Computed values

Calculations on the formation of SiCl(CH2)(CH3)2 and HCl from SiCl(CH3)3 and a free Cl atom via gas-phase abstraction with PBE0-D3(BJ)//ωB97X-D3(BJ) (remark: the same calculation in ωB97M-V missed its lab check on activation energies; the saddle lies below the separated products) yield an activation enthalpy ΔH‡ at 298 K for the doublet pathway from isolated reactants of -28.9 kJ/mol.

Calculations on the gas-phase protolysis V(N(CH3)2)4 + N2H4 → V(N(CH3)2)3(NH2NH) + HN(CH3)2 with ωB97M-V//ωB97X-D3(BJ) (remark: this method missed its lab check on activation energies; part of the path wasn't followed, so the barrier may be higher) yield an activation enthalpy ΔH‡ at 298 K for the doublet pathway from isolated reactants of 57.9 kJ/mol.

With CCSD(T)//ωB97X-D3(BJ), we obtain for the gas-phase addition MoOCl4 + HF → Mo(OH)Cl4F (remark: not checked against measurements; its basis overbinds saddles with such heavy atoms, so the barrier is probably too low) an activation enthalpy ΔH‡ at 298 K for the singlet pathway from isolated reactants of 120.5 kJ/mol.

Calculations on SnCl4 + H2O2 → Sn(OOH)Cl3 + HCl (gas-phase protonolysis) with CCSD(T)//ωB97X-D3(BJ) (remark: the same calculation in ωB97M-V missed its lab check on activation energies; its basis overbinds saddles with such heavy atoms, so the barrier is probably too low) yield an activation enthalpy ΔH‡ at 298 K for the singlet pathway from isolated reactants of 66.1 kJ/mol.

With ωB97M-V//ωB97X-D3(BJ), we obtain for SiF4 + CH3CH(CH3)OH → SiF3OCH(CH3)2 + HF (gas-phase protonolysis) (remark: this method missed its lab check on activation energies) an activation enthalpy ΔH‡ at 298 K for the singlet pathway from isolated reactants of 65.1 kJ/mol.

With PBE0-D3(BJ)//ωB97X-D3(BJ), we obtain for the gas-phase protolysis RhCp(CO)2 + PH3 → Rh(PH2)(CO)2 + CpH (remark: the same calculation in ωB97M-V missed its lab check on activation energies; the saddle lies below the separated products) an activation enthalpy ΔH‡ at 298 K for the singlet pathway from isolated reactants of 70.2 kJ/mol.

With PBE0-D3(BJ)//ωB97X-D3(BJ), we obtain for WOF3I + HI → WOF2I2 + HF (gas-phase protonolysis) (remark: the same calculation in ωB97M-V missed its lab check on activation energies) an activation enthalpy ΔH‡ at 298 K for the singlet pathway from isolated reactants of 41.4 kJ/mol.

With PBE0-D3(BJ)//ωB97X-D3(BJ), we obtain for the formation of Al(CH3CH)(C2H5)2 and OH from Al(C2H5)3 and a free O atom via gas-phase abstraction (remark: the same calculation in ωB97M-V missed its lab check on activation energies; the saddle lies below the separated products) a 298 K activation enthalpy for the triplet channel measured from the separated-reactant asymptote of -166.6 kJ/mol.

Calculations on the gas-phase reaction CH2CHNCCH2 → CH2CNH + C2H2 with RPBE//PBE0-D3(BJ) (remark: the same calculation in ωB97M-V missed its lab check on main-group barriers) yield a ΔH‡_298 (single step) of 313.9 kJ/mol.

With r2SCAN-D4//ωB97X-D3(BJ), we obtain for the abstraction reaction (EtCp)Ir(CO)2 + CH3 -> Ir(cyclo[C(CHCH3)CHCHCHCH])(CO)2 + CH4 (gas phase) (remark: the same calculation in ωB97M-V missed its lab check on activation energies) an activation enthalpy ΔH‡ at 298 K for the doublet pathway from isolated reactants of 18.0 kJ/mol.

With CCSD(T)//ωB97X-D3(BJ), we obtain for the ligand-exchange reaction SiH(CH3)2(N(CH3)2) + SiH4 → SiH2(CH3)(N(CH3)2) + SiH3CH3 in the gas phase (remark: not checked against measurements) an activation enthalpy ΔH‡ at 298 K for the singlet pathway from isolated reactants of 263.6 kJ/mol.

With ωB97M-V//ωB97X-D3(BJ), we obtain for the gas-phase addition W((CH3)3CN)2(N(CH3)2)2 + H2 → WH((CH3)3CNH)((CH3)3CN)(N(CH3)2)2 (remark: not checked against measurements) an activation enthalpy ΔH‡ at 298 K for the singlet pathway from isolated reactants of 151.7 kJ/mol.

With CCSD(T)//ωB97X-D3(BJ), we obtain for the gas-phase protolysis RhClF5 + HCl → RhCl2F4 + HF (remark: the same calculation in ωB97M-V missed its lab check on activation energies; its basis overbinds saddles with such heavy atoms, so the barrier is probably too low) an enthalpy of activation at 298 K relative to the separated reactants on the quartet path of -26.4 kJ/mol.

With CCSD(T)//ωB97X-D3(BJ), we obtain for the gas-phase protolysis SiH2(N(CH3)2)(OH) + H2O → SiH(N(CH3)2)(OH)2 + H2 (remark: the same calculation in ωB97M-V missed its lab check on activation energies) an activation enthalpy ΔH‡ at 298 K for the singlet pathway from isolated reactants of 123.0 kJ/mol.

With PW6B95-D3(BJ)//ωB97X-D3(BJ), we obtain for the gas-phase reaction VOCl3 + CH3CH(CH3)OH → VO(CH3CH(CH3)O)Cl2 + HCl (remark: the same calculation in ωB97M-V missed its lab check on activation energies) an activation enthalpy ΔH‡ at 298 K for the singlet pathway from isolated reactants of 29.6 kJ/mol.

Calculations on the gas-phase ligand exchange Rh(CH2CHCH2)3 + GeH4 → RhH(CH2CHCH2)2 + GeH3CH2CHCH2 with ωB97M-V//ωB97X-D3(BJ) (remark: not checked against measurements; part of the path wasn't followed, so the barrier may be higher) yield an activation enthalpy ΔH‡ at 298 K for the singlet pathway from isolated reactants of 92.4 kJ/mol.

With PBE0-D3(BJ)//ωB97X-D3(BJ), we obtain for BBr(NH2)2 + NH3 → B(NH2)3 + HBr (gas-phase protonolysis) (remark: the same calculation in ωB97M-V missed its lab check on activation energies) an activation enthalpy ΔH‡ at 298 K for the singlet pathway from isolated reactants of 10.7 kJ/mol.

With PBE0-D3(BJ)//ωB97X-D3(BJ), we obtain for the gas-phase protolysis MoH2(EtCp)2 + CH3OH → MoH(CH3O)(EtCp)2 + H2 (remark: the same calculation in ωB97M-V missed its lab check on activation energies) an activation enthalpy ΔH‡ at 298 K for the singlet pathway from isolated reactants of 213.8 kJ/mol.

With PBE0-D3(BJ)//ωB97X-D3(BJ), we obtain for the gas-phase oxygen transfer Ru(CO)3 + N2O → RuO(CO)3 + N2 (remark: the same calculation in ωB97M-V missed its lab check on activation energies; spin-contaminated; a far lower saddle may exist) an activation enthalpy ΔH‡ at 298 K for the singlet pathway from isolated reactants of 16.1 kJ/mol.

Calculations on the gas-phase protolysis RuCl4 + (CH3)2NNH2 → Ru(CH3N(CH3)NH)Cl3 + HCl with PBE0-D3(BJ)//ωB97X-D3(BJ) (remark: the same calculation in ωB97M-V missed its lab check on activation energies; the saddle lies below the separated products; a ground state's spin is unsure) yield an activation enthalpy ΔH‡ at 298 K for the singlet pathway from isolated reactants of -68.6 kJ/mol.

With PBE0-D3(BJ)//ωB97X-D3(BJ), we obtain for Si(OCH3)4 + HBr → SiBr(OCH3)3 + CH3OH (gas-phase protonolysis) (remark: the same calculation in ωB97M-V missed its lab check on activation energies) an activation enthalpy ΔH‡ at 298 K for the singlet pathway from isolated reactants of 60.6 kJ/mol.

With PBE0-D3(BJ)//ωB97X-D3(BJ), we obtain for the gas-phase protolysis RuOF4 + CH3OH → RuO(CH3O)F3 + HF (remark: the same calculation in ωB97M-V missed its lab check on activation energies) an activation enthalpy ΔH‡ at 298 K for the singlet pathway from isolated reactants of -10.7 kJ/mol.

With PW6B95-D3(BJ)//ωB97X-D3(BJ), we obtain for SiCl(CH3)2(NH2) + NH3 → SiCl(CH3)(NH2)2 + CH4 (gas-phase protonolysis) (remark: the same calculation in ωB97M-V missed its lab check on activation energies) an activation enthalpy ΔH‡ at 298 K for the singlet pathway from isolated reactants of 169.0 kJ/mol.

With r2SCAN-D4//ωB97X-D3(BJ), we obtain for the gas-phase abstraction Ga(C2H5)3 + NH2 → Ga(C2H4)(C2H5)2 + NH3 (remark: the same calculation in ωB97M-V missed its lab check on activation energies; the saddle lies below the separated products) an activation enthalpy ΔH‡ at 298 K for the doublet pathway from isolated reactants of -80.0 kJ/mol.